Crystal, Case, Method, Stress along the loading direction at 18% strain [GPa], Stress along the loading direction at 21% strain [GPa], Stress along the loading direction at 24% strain [GPa], Stress along the loading direction at 24.75% strain [GPa]
Cl solute occupying a host-atom site in the Σ5 (210)/[001] symmetric tilt GB of fcc Cu, "one Cl atom per 0.14 nm² of boundary, pulled along its normal at 0 K with the lateral lattice held, 30-site bicrystal 3.6 Å across at its narrowest with boundaries 12 Å apart, strain counted from the clean bicrystal's length, tension positive", DFT-r2SCAN, 4.5, 7.2, 9.5, 9.9